Computed values

| formula | space group | case | theory | remark | result |
|---|---|---|---|---|---|
| (111)-oriented bixbyite In2O3 with a bare surface | - | surface In atom (bonded to 5 O, and to Cl of the adsorbate; 0.9 Å below the adsorbate-free surface's top heavy atom) beside intact adsorbed HfCl4, surface concentration Γ = 0.56 nm⁻² | r²SCAN on r²SCAN+rVV10 geometries | partly dissociated, with a bond stretched by over 18%; at best metastable, as a reacted form is lower | ground-state partial charge on In from Bader analysis 1.90 e; In Bader charge (core-hole state, incl. hole charge) 2.33 e |
| pristine InP (110) facet | - | surface In atom (bonded to 3 P, and to N of the adsorbate; 0.4 Å below the adsorbate-free surface's top heavy atom) beside intact adsorbed pyridine, surface concentration Γ = 0.68 nm⁻² | r²SCAN on r²SCAN+rVV10 geometries | - | ground-state partial charge on In from Bader analysis 1.00 e; In Bader charge (core-hole state, incl. hole charge) 1.17 e |
| wurtzite GaN | P6_3mc, #186 | Sn_Ga-In_Ga complex, charge +1, atom: In with 4 N at 2.09 to 2.13 Å, part of the defect | r2SCAN | - | ground-state q_Bader(In) 1.55 e |
| Ru2Al3 | I4/mmm | In migration by the vacancy mechanism, on Ru's site, paired with a vacancy of Ru | r2SCAN | - | indium Bader net charge in the minimum-energy state -0.83 e; In magnetic moment in the lowest-energy configuration 0 Bohr magnetons; defect relaxation volume in the ground state 8.7 Å³; shortest In-Al distance in the lowest-energy state 2.71 Å; shortest In-Ru distance in the lowest-energy state 2.80 Å |